Calculated properties

* Ca2NiSi3 (Fmmm): DFT-r2SCAN mean net atomic charge of Ca from Bader analysis 1.41 e, mean net atomic charge of Ni from Bader analysis -0.85 e, mean net atomic charge of Si from Bader analysis -0.65 e
* Fe5Ge2 (P63cm, hexagonal): DFT-r2SCAN mean net atomic charge of Fe from Bader analysis 0.18 e, mean net atomic charge of Ge from Bader analysis -0.46 e
* C12H9GdN2O8 (Cc): r2SCAN+rVV10 mean net atomic charge of N from Bader analysis -1.34 e, mean net atomic charge of H from Bader analysis 0.40 e, mean net atomic charge of Gd from Bader analysis 2.28 e, mean net atomic charge of C from Bader analysis 0.58 e, mean net atomic charge of O from Bader analysis -1.27 e
* La2CuGa10 (I4/mmm, tetragonal): DFT-r2SCAN mean net atomic charge of La from Bader analysis 1.47 e, mean net atomic charge of Cu from Bader analysis -0.37 e, mean net atomic charge of Ga from Bader analysis -0.26 e
* D024 ZrPd3: DFT-r2SCAN mean net atomic charge of Zr from Bader analysis 1.82 e, mean net atomic charge of Pd from Bader analysis -0.61 e
* Ti6CoTe2 (P-62m, hexagonal): DFT-r2SCAN mean net atomic charge of Ti from Bader analysis 0.98 e, mean net atomic charge of Co from Bader analysis -2.35 e, mean net atomic charge of Te from Bader analysis -1.76 e
* YFe3Co2 (P6/mmm, hexagonal): DFT-r2SCAN mean net atomic charge of Y from Bader analysis 1.68 e, mean net atomic charge of Fe from Bader analysis -0.17 e, mean net atomic charge of Co from Bader analysis -0.59 e
* La2PdCu3 (Fmmm, orthorhombic): DFT-r2SCAN mean net atomic charge of La from Bader analysis 1.48 e, mean net atomic charge of Pd from Bader analysis -1.13 e, mean net atomic charge of Cu from Bader analysis -0.61 e
* ZrTi2ZnN (P4/mmm, tetragonal): DFT-r2SCAN mean net atomic charge of Zr from Bader analysis 1.33 e, mean net atomic charge of Ti from Bader analysis 1.13 e, mean net atomic charge of Zn from Bader analysis -1.49 e, mean net atomic charge of N from Bader analysis -2.10 e
* YSc3Fe8 (R3m): DFT-r2SCAN mean net atomic charge of Y from Bader analysis 1.41 e, mean net atomic charge of Sc from Bader analysis 1.41 e, mean net atomic charge of Fe from Bader analysis -0.71 e
* HgCd(CO3)2 (C2/c, monoclinic): DFT-r2SCAN mean net atomic charge of Hg from Bader analysis 1.25 e, mean net atomic charge of Cd from Bader analysis 1.45 e, mean net atomic charge of C from Bader analysis 2.37 e, mean net atomic charge of O from Bader analysis -1.24 e
* CuGa3Cr8Se16 (P-4m2, tetragonal): DFT-r2SCAN mean net atomic charge of Cu from Bader analysis 0.48 e, mean net atomic charge of Ga from Bader analysis 1.02 e, mean net atomic charge of Cr from Bader analysis 1.25 e, mean net atomic charge of Se from Bader analysis -0.84 e
* Rb2NaPaTe4 (P2/m, monoclinic): r2SCAN+rVV10 mean net atomic charge of Rb from Bader analysis 0.78 e, mean net atomic charge of Na from Bader analysis 0.85 e, mean net atomic charge of Pa from Bader analysis 1.94 e, mean net atomic charge of Te from Bader analysis -1.09 e
* SrCuZn2Ga (Imm2, orthorhombic): DFT-r2SCAN mean net atomic charge of Sr from Bader analysis 1.37 e, mean net atomic charge of Cu from Bader analysis -0.58 e, mean net atomic charge of Zn from Bader analysis -0.27 e, mean net atomic charge of Ga from Bader analysis -0.26 e
* La2CP (P1, triclinic): DFT-r2SCAN mean net atomic charge of La from Bader analysis 1.48 e, mean net atomic charge of C from Bader analysis -1.19 e, mean net atomic charge of P from Bader analysis -1.77 e
* Li2AgVS4 (P-42m, tetragonal): r2SCAN+rVV10 mean net atomic charge of Li from Bader analysis 0.88 e, mean net atomic charge of Ag from Bader analysis 0.42 e, mean net atomic charge of V from Bader analysis 1.57 e, mean net atomic charge of S from Bader analysis -0.94 e
* YCoSn3 (Cmmm, orthorhombic): DFT-r2SCAN mean net atomic charge of Y from Bader analysis 1.66 e, mean net atomic charge of Co from Bader analysis -0.68 e, mean net atomic charge of Sn from Bader analysis -0.32 e
* Sn3As4 (P-43m, cubic): r2SCAN+rVV10 mean net atomic charge of Sn from Bader analysis 0.71 e, mean net atomic charge of As from Bader analysis -0.53 e
* Sr6ScGa(BO3)6 (R-3, rhombohedral): DFT-r2SCAN mean net atomic charge of Sr from Bader analysis 1.65 e, mean net atomic charge of Sc from Bader analysis 2.16 e, mean net atomic charge of Ga from Bader analysis 2.05 e, mean net atomic charge of B from Bader analysis 2.40 e, mean net atomic charge of O from Bader analysis -1.58 e
* SrZnAl3 (I4mm, tetragonal): DFT-r2SCAN mean net atomic charge of Sr from Bader analysis 1.32 e, mean net atomic charge of Zn from Bader analysis -1.43 e, mean net atomic charge of Al from Bader analysis 0.04 e
* Zr2BiSb2 (P4/mbm, tetragonal): DFT-r2SCAN mean net atomic charge of Zr from Bader analysis 1.41 e, mean net atomic charge of Bi from Bader analysis -0.60 e, mean net atomic charge of Sb from Bader analysis -1.11 e
* Nd2NiO4 (I4/mmm, tetragonal): r2SCAN+U mean net atomic charge of Nd from Bader analysis 2.16 e, mean net atomic charge of Ni from Bader analysis 1.26 e, mean net atomic charge of O from Bader analysis -1.39 e
* CeUZn2Sb2O2 (P4mm, tetragonal): DFT-r2SCAN mean net atomic charge of Ce from Bader analysis 1.93 e, mean net atomic charge of U from Bader analysis 2.06 e, mean net atomic charge of Zn from Bader analysis 0.34 e, mean net atomic charge of Sb from Bader analysis -0.97 e, mean net atomic charge of O from Bader analysis -1.35 e
* MnRu5Si4 (P4/mmm, tetragonal): DFT-r2SCAN mean net atomic charge of Mn from Bader analysis 0.72 e, mean net atomic charge of Ru from Bader analysis -0.80 e, mean net atomic charge of Si from Bader analysis 0.82 e
* Ba3PdAu (Amm2, orthorhombic): DFT-r2SCAN mean net atomic charge of Ba from Bader analysis 1.05 e, mean net atomic charge of Pd from Bader analysis -1.64 e, mean net atomic charge of Au from Bader analysis -1.52 e
* Sr2NiRhIn4 (Amm2, orthorhombic): DFT-r2SCAN mean net atomic charge of Sr from Bader analysis 1.33 e, mean net atomic charge of Ni from Bader analysis -0.76 e, mean net atomic charge of Rh from Bader analysis -1.16 e, mean net atomic charge of In from Bader analysis -0.19 e
* Cs2Cd3Br8 (C2/m): r2SCAN+rVV10 mean net atomic charge of Cs from Bader analysis 0.86 e, mean net atomic charge of Cd from Bader analysis 1.10 e, mean net atomic charge of Br from Bader analysis -0.63 e
* Ag4B9Se9 (P-1, triclinic): DFT-r2SCAN mean net atomic charge of Ag from Bader analysis 0.35 e, mean net atomic charge of B from Bader analysis 0.47 e, mean net atomic charge of Se from Bader analysis -0.62 e
* ordered Mg0.75Zn0.25Se (P-43m, cubic): r2SCAN+rVV10 mean net atomic charge of Mg from Bader analysis 1.65 e, mean net atomic charge of Zn from Bader analysis 0.85 e, mean net atomic charge of Se from Bader analysis -1.45 e
* Ta3VMn2 (P4/mmm): DFT-r2SCAN mean net atomic charge of Ta from Bader analysis 0.39 e, mean net atomic charge of V from Bader analysis 0.31 e, mean net atomic charge of Mn from Bader analysis -0.74 e
* Ni2MnGa (Fm-3m, cubic): DFT-r2SCAN mean net atomic charge of Ni from Bader analysis -0.43 e, mean net atomic charge of Mn from Bader analysis 0.66 e, mean net atomic charge of Ga from Bader analysis 0.21 e
* Ca2Cu2ThS5 (C2/m, monoclinic): DFT-r2SCAN mean net atomic charge of Ca from Bader analysis 1.55 e, mean net atomic charge of Cu from Bader analysis 0.43 e, mean net atomic charge of Th from Bader analysis 2.28 e, mean net atomic charge of S from Bader analysis -1.25 e